Computed values

Na$_3$O(N$_3$) [I4/mcm], ion: Na, by: vacancy; the learned potential PET-MAD (on structures that it relaxed and DFT didn't); MLIP energy barrier for sodium migration via the vacancy mechanism: 0.43 eV; Na vacancy migration barrier for 3D diffusion (machine-learning potential): 0.73 eV
KNa$_3$HgO$_3$ [P4/nmm], ion: Na, by: vacancy; the learned potential PET-MAD (on structures that it relaxed and DFT didn't); MLIP energy barrier for sodium migration via the vacancy mechanism: 0.23 eV
K2Na2Mg3H10 [I4/mmm], ion: Na, by: vacancy; the learned potential PET-MAD (on structures that it relaxed and DFT didn't); MLIP energy barrier for sodium migration via the vacancy mechanism: 0.28 eV